## tetragonal Ba3I2F4 (space group I4/mmm, no. 139)
r2SCAN results
net magnetization: 0.00 Bohr magnetons per atom

## cubic TiReRuGa (space group F-43m, no. 216)
r2SCAN results
net magnetization: 0.00 Bohr magnetons per atom

## tetragonal GeO2 (space group P41212, no. 92)
r2SCAN+rVV10 results
net magnetization: 0.00 Bohr magnetons per atom

## orthorhombic CdSeO4 (space group Pmn21, no. 31)
r2SCAN+rVV10 results
net magnetization: 0.00 Bohr magnetons per atom

## trigonal PbIBr (space group P3m1, no. 156)
rev-vdW-DF2 results
net magnetization: 0.00 Bohr magnetons per atom

## orthorhombic BaSbO2Cl (space group Cmcm, no. 63)
r2SCAN+rVV10 results
net magnetization: 0.00 Bohr magnetons per atom

## MoNiSi (space group Pnma)
r2SCAN results
net magnetization: 0.00 Bohr magnetons per atom

## cubic Sr2FeH6 (space group Fm-3m, no. 225)
r2SCAN+rVV10 results
net magnetization: 0.00 Bohr magnetons per atom

## Ge(SH)2 (space group P21)
r2SCAN results
net magnetization: 0.00 Bohr magnetons per atom

## tetragonal AgCaTeF (space group P4/nmm, no. 129)
r2SCAN+rVV10 results
net magnetization: 0.00 Bohr magnetons per atom

## orthorhombic Sr2ZnO3 (space group Cmc21, no. 36)
r2SCAN results
net magnetization: 0.00 Bohr magnetons per atom

## orthorhombic ThNiGeSi (space group Cmcm, no. 63)
PBEsol results
net magnetization: 0.00 Bohr magnetons per atom